Computed values

| Crystal | Space group | Case | Theory | Remark | Resonant phonon-scattering frequency [THz] |
|---|---|---|---|---|---|
| wurtzite aluminium nitride | P63mc | As_Al defect, neutral charge state | PBEsol (partly with r2SCAN force constants) + T-matrix | not checked against measurements | 3.2 |